Within rVV10, C8H5NiS5 in P2_1 (at 1.5 GPa) is found to have a wavenumber of the lowest-lying optical phonon at the Brillouin zone centre (negative if imaginary) of 26.73 1/cm. Within r²SCAN, AgAu8 in I4/mmm (+0.5% uniaxial strain along [110]) is found to have a volume per atom of 18 Å³/atom. RuMnSi in Cm was studied in SevenNet-l3i5 (machine-learned potential), where its volume per atom equals 12 Å³/atom. Within HSE, CuKF6 in R-3 is found to have a ρ_calc of 3.036 g/cm^3, an average nearest-neighbor distance of 1.896 Å and a lattice parameter c of 7.146 Å. ScKTe2 in P6_3/mmc was studied in GW (G0W0@HSE06), where its calculated minimum direct band gap equals 2.833 eV. Within HSE, Mo3WTi2C6 in P-3m1 is found to have a volume per atom of 10 Å³/atom. Within r²SCAN, Zn2MgBa in R3m is found to have a ΔH_f of -0.2 eV/atom. Within DD-RSH-CAM, RbMgCuTe2 in I-4m2 (+1% uniaxial strain along [110]) is found to have a calculated minimum direct band gap of 3.112 eV. Al3Co4Ti in I4/mmm was studied in PET-OMat-S (machine-learned potential) (remark: without LO-TO splitting), where its top zone-centre optical mode equals 376 1/cm. Within r²SCAN, IrCo3Mo4 in Pmm2 (at 6 GPa) is found to have a N(E) within ~0.2 eV of E_F of 0.875 states/eV per atom. Ta7Mo in R-3m (+1.2% uniaxial strain along [1-100]) was studied in PET-OMat-S (machine-learned potential), where its E_strained − E_unstrained equals 0.813 meV/atom and its uniaxial normal stress (compression negative) equals 1.198 GPa. Within rev-vdW-DF2, ordered ZrS0.8Se1.2 in P3m1 is found to have a ΔH_f of -1.5 eV/atom. Zn3CrSe4 in P-43m (spins alternating (110) planes) was studied in GGA-PBEsol, where its total magnetic moment per atom equals 0.0 μB/atom. Mo3Cr3Si2 in R-3 (at 7.5 GPa) was studied in OFR2, where its N(E) within ~0.4 eV of E_F equals 0.590 states/eV per atom. Within optB88-vdW, ZnAu5 in P-62m (-0.5% uniaxial strain along [0001]) is found to have a N(E) within ~0.2 eV of E_F of 0.278 states/eV per atom. ZrIn3Bi3Te8 in R-3m was studied in PET-OMAD-S (machine-learned potential), where its bulk modulus B_0 equals 35 GPa.